Q: What does scalar-relativistic CCSD(T) give for a two-atom system of uncharged C and Cu in free space (lowest state found, referenced to the free atoms) (remark: not checked against measurements)?
A: The pair interaction energy at an interatomic distance of 1.5 Å is -1.122 eV.

Task: estimate the scalar-relativistic r2SCAN result for a two-atom system of uncharged Al and Ba in free space (lowest state found, referenced to the free atoms) (remark: not checked against measurements).
Answer: pair interaction energy at an interatomic distance of 2 Å 3.541 eV, pair interaction energy at an interatomic distance of 2.2 Å 1.277 eV, pair interaction energy at an interatomic distance of 2.4 Å -0.064 eV and pair interaction energy at an interatomic distance of 2.6 Å -0.912 eV

Q: What does scalar-relativistic ωB97M-V give for a two-atom system of uncharged Ne and P in free space (lowest state found, referenced to the free atoms) (remark: not checked against measurements)?
A: The pair interaction energy at an interatomic distance of 0.35 Å is 997.4 eV, the pair interaction energy at an interatomic distance of 0.4 Å is 719.4 eV, the pair interaction energy at an interatomic distance of 0.45 Å is 540.2 eV, the pair interaction energy at an interatomic distance of 0.5 Å is 420.5 eV, the pair interaction energy at an interatomic distance of 0.6 Å is 260.6 eV and the pair interaction energy at an interatomic distance of 0.7 Å is 149.8 eV.

Task: estimate the scalar-relativistic Hartree-Fock result for an isolated pair of neutral Si and Pd atoms (lowest electronic state found, relative to the separate atoms) (remark: not checked against measurements).
Answer: pair interaction energy at an interatomic distance of 0.5 Å 1205.3 eV, pair interaction energy at an interatomic distance of 0.6 Å 689.2 eV, pair interaction energy at an interatomic distance of 0.7 Å 419.5 eV, pair interaction energy at an interatomic distance of 0.8 Å 263.9 eV, pair interaction energy at an interatomic distance of 0.9 Å 164.5 eV and pair interaction energy at an interatomic distance of 1 Å 100.5 eV

Q: What does scalar-relativistic MP2 give for a two-atom system of uncharged Cr and Se in free space (lowest state found, referenced to the free atoms) (remark: not checked against measurements)?
A: The pair interaction energy at an interatomic distance of 1.5 Å is 9.056 eV, the pair interaction energy at an interatomic distance of 1.6 Å is 4.655 eV and the pair interaction energy at an interatomic distance of 1.8 Å is -0.103 eV.

Task: estimate the scalar-relativistic Hartree-Fock result for a two-atom system of uncharged Be and Zn in free space (lowest state found, referenced to the free atoms) (remark: not checked against measurements).
Answer: pair interaction energy at an interatomic distance of 2.4 Å 0.317 eV

Q: What does scalar-relativistic r2SCAN give for a two-atom system of uncharged Sr and Te in free space (lowest state found, referenced to the free atoms) (remark: not checked against measurements)?
A: The pair interaction energy at an interatomic distance of 1.3 Å is 81.84 eV, the pair interaction energy at an interatomic distance of 1.4 Å is 56.95 eV, the pair interaction energy at an interatomic distance of 1.5 Å is 39.87 eV, the pair interaction energy at an interatomic distance of 1.6 Å is 27.79 eV, the pair interaction energy at an interatomic distance of 1.8 Å is 12.96 eV and the pair interaction energy at an interatomic distance of 2 Å is 4.721 eV.

Task: estimate the scalar-relativistic r2SCAN result for a two-atom system of uncharged He and Bi in free space (lowest state found, referenced to the free atoms) (remark: not checked against measurements; lacks spin-orbit coupling, which matters here).
Answer: pair interaction energy at an interatomic distance of 1.2 Å 13.23 eV, pair interaction energy at an interatomic distance of 1.3 Å 9.097 eV, pair interaction energy at an interatomic distance of 1.4 Å 6.430 eV, pair interaction energy at an interatomic distance of 1.5 Å 4.702 eV, pair interaction energy at an interatomic distance of 1.6 Å 3.581 eV and pair interaction energy at an interatomic distance of 1.8 Å 2.385 eV